gas-phase dissociation Al(OAc)3⁺ (rearranged) → Al(OAc)2⁺ + OAc | ωB97M-V//ωB97X-D3(BJ) (remark: not checked against measurements) | fragmentation energy at 0 K 1.83 eV
low-density non-crystalline InGaZnO₄ (mass density 5.24 g/cm³), In atom (bonded to 5 O at 2.05 to 2.38 Å), no defects, quench #8 | HSE06 on r²SCAN geometries (remark: such values missed their lab check, which had only other elements; a learned potential made the glass) | ¹¹⁵In NMR quadrupolar coupling parameter C_Q 151 MHz
*TiI → *Ti + *I on TiSi₂(021) (C49 phase, Si-terminated, a < c < b) | RPBE//rev-vdW-DF2 (remark: this method puts whole depositions too far uphill) | ΔrE for separately adsorbed species 0.71 eV
reaction Ti(N(CH3)2)2(NH3)(Cp)* → Ti(N(CH3)2)2(Cp)* + NH3* on N/Ti-terminated TiN(100) | RPBE//rev-vdW-DF2 (remark: this method puts whole depositions too far uphill) | ΔrE for separately adsorbed species -0.94 eV
added chlorine atom in amorphous Ru₅₀Ta₅₀, in one cell, at the most stable site, with nearby atoms Ta 2.41, Ta 2.45, Ru 2.48, Ta 2.53, Ta 2.57, Ta 2.66 Å away, without zero-point energy | RPBE on rescaled r²SCAN geometries (remark: not checked against measurements; a learned potential made the glass) | absorption energy per atom at the most stable site relative to Cl₂ gas 1.18 eV
aqueous conversion of [In(C6H4NO2)(H2O)4]²⁺ (octahedral, singlet, ligand bound by 1 carboxyl O and 1 ring N) to [In(C6H4NO2)(H2O)5]²⁺ (capped octahedral, singlet, ligand bound by 1 carboxyl O and 1 ring N), balanced by liquid water; ligand, in any protonation state: picolinate | ωB97M-V/SMD//B3LYP-D4 with 12 explicit outer waters and a learned potential's vibrations (remark: not checked against measurements; unsure by about 10 kJ/mol) | standard Gibbs energy change (ΔG°, 25 °C) 16.0 kJ mol⁻¹
amorphous In-Ga-Zn oxide (In:Ga:Zn = 1:3:2), Ga atom (bonded to 4 O; 3.27 Å from the defect) at an O vacancy holding one H (charge +1; as H on metal; the missing O was bonded to 2 Ga and 1 Zn; nearest metals Ga at 2.0 Å, Ga at 2.0 Å, Zn at 2.9 Å, Ga at 3.2 Å and Ga at 3.3 Å) | LAK on r²SCAN geometries (remark: such values missed their lab check; a learned potential made the glass; the sign means little, as η is near 1) | ⁷¹Ga quadrupole coupling C_Q (eQV_zz/h) -7.3 MHz
isolated system of one neutral hydrogen atom and one neutral xenon atom, lowest electronic state identified | scalar-relativistic r²SCAN | HOMO eigenvalue at an interatomic distance of 0.6 Å -2.29 eV | HOMO eigenvalue at an interatomic distance of 0.7 Å -2.29 eV | HOMO eigenvalue at an interatomic distance of 0.8 Å -2.26 eV | HOMO eigenvalue at an interatomic distance of 0.9 Å -2.22 eV | HOMO eigenvalue at an interatomic distance of 1 Å -2.15 eV | HOMO eigenvalue at an interatomic distance of 1.1 Å -1.89 eV
gas-phase reaction MoEt6 + H2O → MoEt5(OH) + C2H6 | transition-state theory on ωB97M(2)//PBE0-D3(BJ) (remark: not checked against measurements; the barrier from the reactants' complex may be much higher) | log10 of the effective first-order rate constant in s⁻¹ for 100 Pa of coreactant at 200 °C -5.7 | log10 of the effective first-order rate constant in s⁻¹ for 100 Pa of coreactant at 300 °C -4.3 | log10 of the effective first-order rate constant in s⁻¹ for 100 Pa of coreactant at 400 °C -3.3
gas-phase reaction Ga(hfac)3 + H2O → Ga(OH)(hfac)2 + Hhfac, hfac: hexafluoroacetylacetonato | PBE0-D3(BJ) (remark: not checked against measurements; the saddle lies below the separated products; the barrier from the reactants' complex may be much higher) | single-step enthalpy of the transition state relative to separated reactants at 298 K 69.4 kJ mol⁻¹ | single-step activation entropy from isolated reactants at T = 298 K, p = 1 bar -152 J/(mol K)
O vacancy in a stack of monoclinic HfO₂(010) sandwiched between TiN(001) electrodes, within the monoclinic HfO₂ layer, d = 9.9 Å from the electrode's outermost plane, interface 1, 3 Hf neighbours, 9.4×10¹³ cm^-2 | r²SCAN (remark: one site in one model) | defect charge state in electronic equilibrium with the electrode 0.00 e | Bader electrons gained by the electrode from the defect 0.00 | minimum Hf–Hf separation across the vacancy 3.29 Å
hydroxylated monoclinic-phase HfO₂ (001), bridging OH site density 7.6 per nm², reaction O-H* + HfCl4 → O-HfCl3* + HCl (first ligand exchange), A = 1.06 nm² per surface cell | ωB97M-V//r²SCAN+rVV10 (remark: not checked against measurements) | E_ads before reaction (negative = bound) -3.09 eV | reaction energy from separated reactants to separated products -1.73 eV | ΔE_rxn from the separated reactants to the separated products, at the most favourable site found -2.31 eV | energy of the adsorbed products relative to the separated reactants, before desorption -2.19 eV | product desorption energy 0.46 eV
β-Si₃N₄(0001) terminated with 6.0 NH₂/nm² and 6.0 NH/nm², etch step (*N)2(*NH)Si(NH2) + HF(g) → (*N)2SiF(NH2)···*NH2 (HF adding across the Si-N back bond (to *NH)), surface area of 1.50 nm² per cell | r²SCAN+rVV10 (remark: the saddle covers only part of the step) | zero-point correction to the activation barrier from the adsorbed state 0.03 eV | zero-point energy correction to the transition-state energy, relative to the separated reactants 0.10 eV
regular network O atom close to the interface of amorphous HfO₂ on amorphous InGaZnO₄, 3.3 Å into the amorphous HfO2 from interface 2, total charge +1, reaction: O-H → H on another O, sought towards the channel's middle | r²SCAN (remark: one path at one site in one model; the reactants have a lower arrangement; not checked against measurements) | activation barrier in the forward direction 0.09 eV
amorphous In-Zn oxide (In:Zn = 1:3), Zn atom (neighbours O at 1.97, 1.98 and 2.01 Å; H at 1.67 Å; nearest metal Zn at 2.69 Å; 1.67 Å from the defect) at interstitial H (charge -1; as H on metal; nearest metals Zn at 1.7 Å, Zn at 1.7 Å, Zn at 2.6 Å, Zn at 2.6 Å and Zn at 2.7 Å) | LAK on r²SCAN geometries (remark: such values missed their lab check; a learned potential made the glass; usually not the lowest form at this charge) | nuclear quadrupole coupling constant C_Q of ⁶⁷Zn 11.9 MHz | asymmetry parameter η of the electric field gradient tensor 0.34
initially bare MgO(100) surface at HBr coverage of 2.8 nm⁻², surface area of 1.41 nm² per cell | RPBE//r²SCAN+rVV10 (remark: a rebuilt layer, which a real surface needn't reach) | change in the vacuum level from the unmodified surface, with potentials aligned deep in the slab 1.88 eV
the gas-phase dissociative electron attachment e⁻ + BCl2(NHMe) → BCl(NHMe) + Cl⁻ | PBE0-D3(BJ)//ωB97X-D3(BJ) (remark: not checked against measurements) | thermodynamic threshold energy at 0 K 1.59 eV
gaseous IrOF, name: fluorooxoiridium | ωB97M-V//ωB97X-D3(BJ) (remark: not checked against measurements) | vertical ionisation energy (VIE) 10.60 eV | IE_ad 10.57 eV | EA_v 2.15 eV | adiabatic electron affinity Eea 2.49 eV
(CH₃)₃CN on Mo(111), in-plane cell area 1.55 nm² | rev-vdW-DF2 | Φ at 2.6 adsorbates per nm² 3.21 eV | mean Bader partial charge summed over each adsorbate, at 2.6 adsorbates per square nanometer -0.91 e | Φ at 3.2 adsorbates per nm² 2.99 eV | mean Bader partial charge summed over each adsorbate, at 3.2 adsorbates per square nanometer -0.94 e | Φ at 3.9 adsorbates per nm² 2.98 eV | mean Bader partial charge summed over each adsorbate, at 3.9 adsorbates per square nanometer -0.92 e
homogeneous gas-phase silylation step NiCl₂ + SiH₄ → Ni(SiH₃)Cl + HCl | transition-state theory with Eckart tunneling on r²SCAN-D4//ωB97X-D3(BJ) (remark: not checked against measurements) | log10 of the high-pressure-limit rate constant (cm³ molecule⁻¹ s⁻¹) at 100 °C -25.4 | log10 of the high-pressure-limit rate constant (cm³ molecule⁻¹ s⁻¹) at 200 °C -21.9 | log10 of the high-pressure-limit rate constant (cm³ molecule⁻¹ s⁻¹) at 300 °C -19.8 | log10 of the high-pressure-limit rate constant (cm³ molecule⁻¹ s⁻¹) at 400 °C -18.4
A-type La₂O₃, oxygen self-interstitial (Oᵢ), lowest-energy structure taken separately for each charge | DD-r²SCAN (remark: not checked against measurements) | P_min (q = -2, EF at VBM), lowest principal value of the elastic dipole tensor Pij (P > 0 for expansion) 4.3 eV | median eigenvalue of Pij for q = -2 and EF = Ev (positive = lattice expansion) 11.8 eV | largest principal elastic dipole component, q = -2, Fermi level referenced to and set at the VBM (positive sign for lattice dilation) 11.8 eV
TS of the addition channel leading to Mo(NH₂O)(OH)Br₂ in the gas-phase reaction of MoO₂Br₂ with NH₃, on the triplet potential energy surface, elementary step 1 of 2 | ωB97X-D3(BJ) | imaginary-mode wavenumber (magnitude) 1045 cm-1 | length of the additional Mo-N bond between the two reactants 3.07 Å | order of the additional molybdenum-nitrogen bond between the two reacting species from Mayer analysis 0.12 | length of the additional O-N bond between the two reactants 1.66 Å | order of the additional oxygen-nitrogen bond between the two reacting species from Mayer analysis 0.64 | Σq_Hirshfeld (atoms of reactant 1) -0.50 e
wurtzite AlN with Zr on 6.25% of the cation sites and compensating vacancies on 2.08% of the cation sites, (0001) film at -3% biaxial strain, one quasi-random Al44Zr3N48 cell, single domain | PBEsol (remark: not checked against measurements) | piezoelectric stress coefficient e33 2.01 C/m2 | piezoelectric stress coefficient e31 -0.92 C/m2 | piezoelectric stress coefficient e15 -0.55 C/m2 | effective e31 of a clamped film -1.66 C/m2
alpha-quartz SiO₂ [P3₂21], yttrium-on-silicon substitution (YSi) | r²SCAN | nearest-neighbour Y–O distance, charge state +1 2.01 Å | displacement of Y from the lattice site in charge state +1 1.57 Å | nearest-neighbour Y–O distance, charge state 0 2.03 Å | displacement of Y from the lattice site in charge state 0 1.18 Å | nearest-neighbour Y–O distance, charge state -1 2.07 Å | displacement of Y from the lattice site in charge state -1 0.25 Å